## WTiO4 (space group Cmmm), +3% uniaxial strain along [001], other dimensions held
PET-MAD-S 1.6 (machine-learned potential) results
energy relative to the unstrained cell: 10.61 meV/atom
uniaxial stress, positive in tension: 9.998 GPa

## PdAu4 (space group C2/m), +1.5% biaxial strain in the (010) plane
DFT (PBEsol) results
remark: doubtful
energy relative to the unstrained cell: 2.785 meV/atom

## LaLuO3 (space group P3m1), +0.75% uniaxial strain along [11-20]
PET-OMat-S (machine-learned potential) results
energy relative to the unstrained cell: -0.122 meV/atom
uniaxial stress, positive in tension: -0.306 GPa

## MnTe (space group P63/mmc), +1.12% shear strain between [0001] and [11-20]
MACE-MPA-0 (machine-learned potential) results
energy relative to the unstrained cell: 0.234 meV/atom
shear stress: 0.280 GPa

## Ga5As4Sb (space group Cm), -1.5% uniaxial strain along [010]
GFN1-xTB (tight binding) results
energy relative to the unstrained cell: 1.361 meV/atom
uniaxial stress, positive in tension: -1.182 GPa

## HfZrSnSe6 (space group P3m1), -1% biaxial strain in the (0001) plane
PBE+D3(BJ) results
energy relative to the unstrained cell: 2.177 meV/atom
mean in-plane stress, positive in tension: -1.397 GPa

## Pb2ZrTiO6 (space group Pmm2), -1% biaxial strain in the (001) plane
MACE-MPA-0 (machine-learned potential) results
remark: doubtful: it relaxed to a cell whose proportions differ from the given one's by over 8%
energy relative to the unstrained cell: 0.462 meV/atom
mean in-plane stress, positive in tension: -0.490 GPa

## CaF2-type CoSi2, -1% biaxial strain in the (001) plane
MACE-MPA-0 (machine-learned potential) results
energy relative to the unstrained cell: 1.356 meV/atom
mean in-plane stress, positive in tension: -1.680 GPa

## ZnTlGaO4 (space group R3m), +1.5% biaxial strain in the (10-10) plane
DFT (PBEsol) results
energy relative to the unstrained cell: 3.204 meV/atom
mean in-plane stress, positive in tension: 2.937 GPa

## Cd6Se5Te (space group Cm), -1.6% biaxial strain in the (100) plane
bond-order (force field) results
energy relative to the unstrained cell: 3.569 meV/atom
mean in-plane stress, positive in tension: -1.293 GPa

## MnFe2Pd3Ni6 (space group Pmm2), +1.6% biaxial strain in the (001) plane
PET-OMat-S (machine-learned potential) results
energy relative to the unstrained cell: 4.030 meV/atom
mean in-plane stress, positive in tension: 3.125 GPa

## BaMnSb2 (space group I4/mmm), +5.4% shear strain between [110] and [001]
SevenNet-l3i5 (machine-learned potential) results
remark: not the ground state
energy relative to the unstrained cell: 4.654 meV/atom
shear stress: 0.892 GPa

## HfSnO4 (space group Cmmm), -0.5% uniaxial strain along [001]
PET-OMat-S (machine-learned potential) results
energy relative to the unstrained cell: 0.326 meV/atom
uniaxial stress, positive in tension: -1.660 GPa

## orthorhombic perovskite RbNbO3, +1% biaxial strain in the (001) plane
DFT (PBEsol) results
energy relative to the unstrained cell: 2.422 meV/atom
mean in-plane stress, positive in tension: 3.119 GPa

## InGaAsSb (space group Pm), -4.5% biaxial strain in the (010) plane, other dimensions held
PET-MAD-S 1.6 (machine-learned potential) results
energy relative to the unstrained cell: 49.76 meV/atom
mean in-plane stress, positive in tension: -6.827 GPa

## BaSrIn2O5 (space group Cc), +1.5% uniaxial strain along [100]
SevenNet-0 (machine-learned potential) results
energy relative to the unstrained cell: 1.020 meV/atom
uniaxial stress, positive in tension: 1.280 GPa